First-principles data

[r2SCAN+U] CuF6Os (space group P-1): nearest neighbours (Os–F) = 1.89 Å, nearest neighbours (Cu–F) = 1.95 Å
[r²SCAN] IrRh2Zn3Zr3 (space group P-62m): states at the Fermi level = 0.69 per eV per atom